DFT results

Formula & System & Theory & SH displacement along the outward normal at t = 13.09 fs [Å] & SH displacement along the outward normal at t = 26.08 fs [Å] & SH displacement along the outward normal at t = 45.88 fs [Å] & SH displacement along the outward normal at t = 70.08 fs [Å] & SH displacement along the outward normal at t = 103.08 fs [Å] \\
\hline
Ge(100)-(2×1), with one SH and one H on each dimer, and every SH on the same side of the row & recoil ejection of SH from the surface, T = 0 K, supercell area 1.28 nm², one trajectory following a 3.325 eV outward normal recoil of the whole SH species, with its S atom 0.23 Å deeper than the topmost atom and 1 S–Ge bond to the surface & r²SCAN molecular dynamics & 0.550 & 1.01 & 1.54 & 2.03 & 2.52 \\